alpha-GeTe, lithium interstitial (Li_i) / DD-RSH-CAM / shortest Li–Te bond length, q = +1: 2.69 Å